With r²SCAN+rVV10, we obtain for the reaction RuCp2 → C10H9Ru* + H* (by C-H scission; RuCp2 = bis(cyclopentadienyl)ruthenium) at a full inhibitor layer of butylphosphonic acid (bound by BuPO3H2 → PC4H10O3* + ½ H2; 5.7 per nm²), less one molecule per cell, on bare Ru(0001) (1.57 nm² cell) (remark: an unconfirmed saddle; the reference layer relaxed to a lower form) a C–H distance of the forming or breaking bond in the activated complex of 1.64 angstrom, a H–Ru distance of the forming or breaking bond in the activated complex of 3.40 angstrom and a C–Ru distance of the forming or breaking bond in the activated complex of 2.06 angstrom.